SrScO$_3$ (Pm$\bar{3}$m) was studied in MACE-MPA-0 (machine-learned potential), where its average volume per atom equals 14.0 Å³/atom.
Within SevenNet-l3i5 (machine-learned potential), HfTiCoIn (P4mm) (uniaxial [110] strain of +2%) is found to have a strain energy per atom of 1.695 meV per atom and an axial stress under uniaxial loading (tensile positive) of 1.539 GPa.
CdGa$_4$Sb$_4$Se (Cm) was studied in HSE06, where its computed band gap equals 0.72 eV.
Within v2-sregTM, FeIr2Ga (Fm-3m) (at 6 GPa) is found to have a DOS near E$_F$ (about ±0.2 eV) of 0.683 states/eV per atom, an average electron speed at the Fermi level of 2.493 10⁵ m/s, a spin polarization near E$_F$ of -76.87 % and a maximum spin magnetic moment on a single atom of 3.152 μB.
As measured, Bi2Te3 (tetradymite, R-3m) has a density of 7.73 g/cm³. Within r2SCAN+D3(BJ), Bi$_2$Te$_3$ (Fmm2) is found to have a unit-cell parameter a of 4.393 angstrom, a lattice parameter b of 21.71 angstrom, a lattice parameter c of 7.522 angstrom, a D$_{calc}$ of 7.415 g/cc and a mean nearest-neighbour (NN) spacing of 3.094 angstrom.
Ba$_4$Ni (Fdd2) was studied in WC, where its DOS near E$_F$ (about ±0.2 eV) equals 0.782 states/eV per atom.
Within LDA, Sr4TeSe3 (Imma) (remark: doubtful: it includes the strain energy of another functional's geometry) is found to have a heat of formation of -2.11 eV atom⁻¹.
MgTiRh$_4$Zn$_2$ (P4/mmm) (P4/mmm ordering, 100% unlike pairs) was studied in PBEsol, where its average volume per atom equals 13.7 Å³/atom.
CaNiO$_3$ (P6$_3$mc) was studied in evGW0@r2SCAN, where its computed E$_g$ (direct) equals 3.795 eV.
Fe$_3$CoPt$_2$ (P2/m) (ε$_{biax}$ = -3.6% in the (010) plane) was studied in r2SCAN, where its computed band gap equals 0.00 eV.
TiIr$_2$ (I4$_1$/amd) was studied in TASK, where its DOS near E$_F$ (about ±0.4 eV) equals 0.587 states/eV per atom.
Within PET-OMAD-S+D3(BJ) (machine-learned potential), bcc Ar (Im-3m) (at 4 GPa) is found to have an average volume per atom of 25.2 Å³/atom.